Computed values

formula; system; functional; remark; result
aqueous-phase scission of the germanium–oxygen bond in GeH(SiH3)2-OH (a molecular model for SiGe) by the F⁻ ion; 3 extra explicit H2O, [etchant] = 1 M, associative pathway; r²SCAN-D4/SMD//B3LYP-D4; "this method missed its lab check; the change with temperature is unreliable; rough, as its top isn't a saddle"; log10 of the pseudo-first-order Eyring rate constant per bond in s⁻¹ at 80 °C and 1 mol/L etchant -0.9
the aqueous cleavage of the As-O bond of As(OH)2-OAs(OH)2 (a cluster model of the native oxide of a III-V compound of As) by OH⁻; 3 further explicit waters, etchant at 1 mol/L, associative path; LC-ωPBE-D3(BJ)/SMD//B3LYP-D4; "this method missed its lab check; the change with temperature is unreliable"; log10 of the pseudo-first-order Eyring rate constant per bond in s⁻¹ at 80 °C and 1 mol/L etchant 4.8
reaction in which H2O2 oxidizes the Si-Si bond of the silicon model cluster Si(SiH3)(OH)2-SiH3 in water; no further explicit waters, etchant at 1 mol/L, one-step oxidation; PBE0-D3(BJ)/SMD//B3LYP-D4; "this method missed its lab check; the change with temperature is unreliable"; log10 of the pseudo-first-order Eyring rate constant per bond in s⁻¹ at 80 °C and 1 mol/L etchant -5.1
aqueous cleavage of the Si-H bond of SiH3-H by F⁻ with NH4⁺; associative route in 1 M pre-associated etchant with 3 extra explicit solvent waters; DLPNO-CCSD(T)/CBS//B3LYP-D4 plus ωB97M-V/SMD solvation; "this method missed its lab check; the change with temperature is unreliable"; log₁₀(k_TST/s⁻¹) per bond (80 °C, [preassociated etchant] = 1 M) -1.9
the aqueous cleavage of the Si-Si bond of Si(SiH3)3-SiH3 (a cluster model of silicon) by water (helped by H3PO4); 3 further explicit waters, etchant at 1 mol/L, associative path; r²SCAN-D4/SMD//B3LYP-D4; "this method missed its lab check; the change with temperature is unreliable"; "log10 of the pseudo-first-order Eyring rate constant per bond in s⁻¹ at 80 °C and 1 mol/L etchant -13.1; log10 of the pseudo-first-order Eyring rate constant per bond in s⁻¹ at 160 °C and 1 mol/L etchant -10.0"
Si–O bond-breaking reaction in NH3-assisted aqueous hydrolysis of a low-k organosilicate, modeled by the Si(CH3)2(OH)-OSiH3 cluster; 3 extra explicit H2O, [etchant] = 1 M, associative pathway; PBE0-D3(BJ)/SMD//B3LYP-D4; "this method missed its lab check; the change with temperature is unreliable"; log10 of the pseudo-first-order Eyring rate constant per bond in s⁻¹ at 80 °C and 1 mol/L etchant -0.8
aqueous cleavage of the Si-N bond of Si(SiH3)2(NH2)-NHSiH3 (a cluster model of silicon-rich nitride) by HF with H3O⁺; associative route in 1 M pre-associated etchant with 3 extra explicit solvent waters; r²SCAN-D4/SMD//B3LYP-D4; "this method missed its lab check; the change with temperature is unreliable; probably overstates the barrier, as another protonated group would leave first; rough, as its top isn't a saddle; ωB97M-V's Si-N barriers are far below those from measured etch rates"; log₁₀(k_TST/s⁻¹) per bond (80 °C, [preassociated etchant] = 1 M) 10.0
the aqueous cleavage of the Si-N bond of SiF3-NHCH3 (a cluster model of SiCN) by H3PO4; 3 further explicit waters, etchant at 1 mol/L, associative path; LC-ωPBE-D3(BJ)/SMD//B3LYP-D4; "this method missed its lab check; the change with temperature is unreliable; ωB97M-V's Si-N barriers are far below those from measured etch rates"; "log10 of the pseudo-first-order Eyring rate constant per bond in s⁻¹ at 80 °C and 1 mol/L etchant 2.9; log10 of the pseudo-first-order Eyring rate constant per bond in s⁻¹ at 160 °C and 1 mol/L etchant 5.0"
aqueous Si–H oxidation of SiH(OH)2-H with HO2⁻ as the oxidizing agent; microsolvated by 3 additional H2O, c(etchant) = 1 mol/L, oxidation in multiple steps; PBE0-D3(BJ)/SMD//B3LYP-D4; "this method missed its lab check; the change with temperature is unreliable"; log10 of the pseudo-first-order Eyring rate constant per bond in s⁻¹ at 80 °C and 1 mol/L etchant 4.6
attack of HF2⁻, accompanied by NH4⁺, that cleaves the Si–O bond of Si(OSiH3)3-OSiH3 (a molecular model of SiO2) in water; associative route in 1 M pre-associated etchant with 3 extra explicit solvent waters; PBE0-D3(BJ)/SMD//B3LYP-D4; "this method missed its lab check; the change with temperature is unreliable"; log₁₀(k_TST/s⁻¹) per bond (80 °C, [preassociated etchant] = 1 M) 1.8
the aqueous cleavage of the Ge-Si bond of Ge(SiH3)3-SiH3 (a cluster model of SiGe) by water (helped by H3PO4); 3 further explicit waters, etchant at 1 mol/L, direct path with no adduct; LC-ωPBE-D3(BJ)/SMD//B3LYP-D4; "this method missed its lab check; the change with temperature is unreliable; ωB97M-V's barriers for Ge and SiGe are far above those from measured etch rates"; "log10 of the pseudo-first-order Eyring rate constant per bond in s⁻¹ at 80 °C and 1 mol/L etchant -18.2; log10 of the pseudo-first-order Eyring rate constant per bond in s⁻¹ at 160 °C and 1 mol/L etchant -14.0"
aqueous cleavage of the Zr-O bond of ZrF3-OSi(OH)3 (a cluster model of a silicate of Zr) by acid hydrolysis with H3O⁺; hydrolysis reaction, 3 additional explicit waters, etchant concentration 1 mol/L; ωB97M-V/C-PCM//B3LYP-D4; "this method missed its lab check; the change with temperature is unreliable; B3LYP-D4 and ωB97M-V disagree, so the saddle may be misplaced; the metal has fewer neighbors than in many solids, so may react far more easily than its film; the metal may hold too few waters; ωB97M-V's barriers on metals are below measured ones; forms with a further bridge, which can be much lower, were left out"; "log10 of the pseudo-first-order Eyring rate constant per bond in s⁻¹ at 80 °C and 1 mol/L etchant 12.9; log10 of the pseudo-first-order Eyring rate constant per bond in s⁻¹ at 160 °C and 1 mol/L etchant 13.0"
aqueous cleavage of the Si-O bond of Si(OH)3-OGe(OH)3 (a cluster model of SiGe's oxide) by two HF; associative route in 1 M pre-associated etchant with 3 extra explicit solvent waters; ωB97M-V/C-PCM//B3LYP-D4; "this method missed its lab check; the change with temperature is unreliable; a lower path may exist"; log₁₀(k_TST/s⁻¹) per bond (80 °C, [preassociated etchant] = 1 M) 2.4
wet-etch step in which aqueous F⁻ with NH4⁺ cleaves the Si-Si bond of SiH(SiH3)(OH)-SiH3 (cluster model of Si); associative route in 1 M pre-associated etchant with 3 extra explicit solvent waters; PBE0-D3(BJ)/SMD//B3LYP-D4; "this method missed its lab check; the change with temperature is unreliable"; log₁₀(k_TST/s⁻¹) per bond (80 °C, [preassociated etchant] = 1 M) 2.1
aqueous cleavage of the Si-Si bond of Si(OH)3-SiH2PH2 (a cluster model of phosphorus-doped silicon) by HF; 3 extra explicit H2O, [etchant] = 1 M, associative pathway; r²SCAN-D4/SMD//B3LYP-D4; "this method missed its lab check; the change with temperature is unreliable"; log10 of the pseudo-first-order Eyring rate constant per bond in s⁻¹ at 80 °C and 1 mol/L etchant 0.8
the aqueous cleavage of the Si-C bond of Si(OSiH3)2(OH)-CH3 (a cluster model of a low-k organosilicate) by H3PO4; 3 further explicit waters, etchant at 1 mol/L, direct path with no adduct; LC-ωPBE-D3(BJ)/SMD//B3LYP-D4; "this method missed its lab check; the change with temperature is unreliable"; "log10 of the pseudo-first-order Eyring rate constant per bond in s⁻¹ at 80 °C and 1 mol/L etchant -16.4; log10 of the pseudo-first-order Eyring rate constant per bond in s⁻¹ at 160 °C and 1 mol/L etchant -13.2"
Hf–O bond cleavage in Hf(OH)F2-OHf(OH)3 (a cluster model of HfO2) by HF in aqueous solution; microsolvated by 3 extra waters, 1 mol/L etchant, metal binds the entering ligand first; PBE0-D3(BJ)/SMD//B3LYP-D4; "this method missed its lab check; the change with temperature is unreliable; the metal has fewer neighbors than in many solids, so may react far more easily than its film; the metal may hold too few waters; ωB97M-V's barriers on metals are below measured ones; forms with a further bridge, which can be much lower, were left out"; log10 of the pseudo-first-order Eyring rate constant per bond in s⁻¹ at 80 °C and 1 mol/L etchant 4.3
reaction in which H2SO5 oxidizes the Si-Si bond of the silicon model cluster SiF3-SiH3 in water; 3 more explicit waters, c(etchant) = 1 mol/L, etchant preassembled, oxidation in multiple steps; PBE0-D3(BJ)/SMD//B3LYP-D4; "this method missed its lab check; the change with temperature is unreliable"; "log₁₀(k_TST/s⁻¹) per bond (80 °C, [preassociated etchant] = 1 M) 2.1; log₁₀(k_TST/s⁻¹) per bond (130 °C, [preassociated etchant] = 1 M) 2.2"
Si–Si bond rupture in aqueous medium with F⁻ as the etching species (silicon represented by the cluster Si(SiH3)(OH)2–SiH3); 2 extra explicit H2O, [etchant] = 1 M, associative pathway; r²SCAN-D4/SMD//B3LYP-D4; "this method missed its lab check; the change with temperature is unreliable"; log10 of the pseudo-first-order Eyring rate constant per bond in s⁻¹ at 80 °C and 1 mol/L etchant 7.3
HF-induced cleavage of the Si-C bond of SiF3-CF3 in water (cluster model of an as-deposited or plasma-treated low-k film); 3 extra explicit H2O, [etchant] = 1 M, associative pathway; r²SCAN-D4/SMD//B3LYP-D4; "this method missed its lab check; the change with temperature is unreliable"; log10 of the pseudo-first-order Eyring rate constant per bond in s⁻¹ at 80 °C and 1 mol/L etchant -3.9
the aqueous cleavage of the Si-N bond of SiCl(OH)2-NHSiH3 (a cluster model of nitride with leftover Cl) by HF with HCl; 3 further explicit waters, etchant at 1 mol/L, its parts already together, associative path; ωB97M-V/C-PCM//B3LYP-D4; "this method missed its lab check; the change with temperature is unreliable; ωB97M-V's Si-N barriers are far below those from measured etch rates"; log₁₀(k_TST/s⁻¹) per bond (80 °C, [preassociated etchant] = 1 M) 5.4
the aqueous cleavage of the Ge-O bond of Ge(OGeH3)2(OH)-OGeH3 (a cluster model of GeO2) by H2O2 (keeping its O-O bond); 3 further explicit waters, etchant at 1 mol/L, associative path; PBE0-D3(BJ)/SMD//B3LYP-D4; "this method missed its lab check; the change with temperature is unreliable"; log10 of the pseudo-first-order Eyring rate constant per bond in s⁻¹ at 80 °C and 1 mol/L etchant 1.6
the aqueous cleavage of the Si-Si bond of SiF3-SiH2CH3 (a cluster model of carbon-doped silicon) by HF2⁻; 3 further explicit waters, etchant at 1 mol/L, associative path; LC-ωPBE-D3(BJ)/SMD//B3LYP-D4; "this method missed its lab check; the change with temperature is unreliable"; log10 of the pseudo-first-order Eyring rate constant per bond in s⁻¹ at 80 °C and 1 mol/L etchant -2.6
attack of water on silicon (modeled by the Si(SiH3)2F-H cluster), aided by H3PO4(aq), with rupture of the Si–H bond; 3 extra explicit H2O, [etchant] = 1 M, associative pathway; ωB97M-V/C-PCM//B3LYP-D4; "this method missed its lab check; the change with temperature is unreliable"; "log10 of the pseudo-first-order Eyring rate constant per bond in s⁻¹ at 80 °C and 1 mol/L etchant -2.2; log10 of the pseudo-first-order Eyring rate constant per bond in s⁻¹ at 160 °C and 1 mol/L etchant -1.2"
water attack on Si(SiH3)3-H (a cluster analogue of silicon) with Si–H bond rupture in aqueous media; direct mechanism in pure water, no adduct, 2 extra explicit H2O; DLPNO-CCSD(T)/CBS//B3LYP-D4 plus ωB97M-V/SMD solvation; "this method missed its lab check; the change with temperature is unreliable"; "per-bond log10 TST rate (rate in s⁻¹) in water alone at T = 80 °C -14.1; per-bond log10 TST rate (rate in s⁻¹) in water alone at T = 160 °C -10.8"
cleavage of the Zr–O bond by the oxygen atom of NH2OH in a Zr(OH)3-OZr(OH)3 cluster representing ZrO2 in water; microsolvated by 3 extra waters, 1 mol/L etchant, metal binds the entering ligand first; ωB97M-V/C-PCM//B3LYP-D4; "this method missed its lab check; the change with temperature is unreliable; the metal has fewer neighbors than in many solids, so may react far more easily than its film; the metal may hold too few waters; ωB97M-V's barriers on metals are below measured ones; forms with a further bridge, which can be much lower, were left out"; log10 of the pseudo-first-order Eyring rate constant per bond in s⁻¹ at 80 °C and 1 mol/L etchant 3.1
the aqueous cleavage of the Si-H bond of SiH(SiH3)(OH)-H (a cluster model of silicon) by water; 3 further explicit waters, in pure water, associative path; DLPNO-CCSD(T)/CBS//B3LYP-D4 plus ωB97M-V/SMD solvation; "this method missed its lab check; the change with temperature is unreliable"; "per-bond log10 TST rate (rate in s⁻¹) in water alone at T = 80 °C -5.5; per-bond log10 TST rate (rate in s⁻¹) in water alone at T = 160 °C -3.7"
aqueous, acetic acid-promoted hydrolysis of the Si–N linkage of the silicon nitride cluster Si(NHSiH3)2F–NHSiH3; 3 extra explicit H2O, [etchant] = 1 M, associative pathway; r²SCAN-D4/SMD//B3LYP-D4; "this method missed its lab check; the change with temperature is unreliable; ωB97M-V's Si-N barriers are far below those from measured etch rates"; log10 of the pseudo-first-order Eyring rate constant per bond in s⁻¹ at 80 °C and 1 mol/L etchant 5.5
Si–O bond cleavage in Si(OH)F2-OSiH3 (SiO2 cluster model) by HF with H3PO4 in aqueous solution; associative route in 1 M pre-associated etchant with 3 extra explicit solvent waters; LC-ωPBE-D3(BJ)/SMD//B3LYP-D4; "this method missed its lab check; the change with temperature is unreliable"; "log₁₀(k_TST/s⁻¹) per bond (80 °C, [preassociated etchant] = 1 M) 5.1; log₁₀(k_TST/s⁻¹) per bond (160 °C, [preassociated etchant] = 1 M) 4.5"
aqueous oxidation of the Si-B bond of SiH2(OH)-BH3⁻ (a cluster model of boron-doped silicon) by ClO⁻; extra explicit H2O: 3, etchant: 1 mol/L, mechanism: one-step oxidation; r²SCAN-D4/SMD//B3LYP-D4; "this method missed its lab check; the change with temperature is unreliable; continuum solvation is poor at so high a charge; only the oxidant's O transfer was searched, and its Cl transfer may be much faster"; log10 of the pseudo-first-order Eyring rate constant per bond in s⁻¹ at 80 °C and 1 mol/L etchant 3.7
the aqueous cleavage of the Si-Si bond of SiH3-SiH3 (a cluster model of silicon) by HF; 1 further explicit water, etchant at 1 mol/L, direct path with no adduct; DLPNO-CCSD(T)/CBS//B3LYP-D4 plus ωB97M-V/SMD solvation; "this method missed its lab check; the change with temperature is unreliable; a structure keeps a stray imaginary mode"; log10 of the pseudo-first-order Eyring rate constant per bond in s⁻¹ at 80 °C and 1 mol/L etchant -11.8
attack of HF2⁻, accompanied by NH4⁺, that cleaves the Si–Ge bond of Si(GeH3)3-GeH3 (a molecular model of SiGe) in water; extra explicit H2O: 3, etchant: 1 mol/L, preassociated, pathway: direct, no adduct; ωB97M-V/C-PCM//B3LYP-D4; "this method missed its lab check; the change with temperature is unreliable; ωB97M-V's barriers for Ge and SiGe are far above those from measured etch rates"; log₁₀(k_TST/s⁻¹) per bond (80 °C, [preassociated etchant] = 1 M) -6.8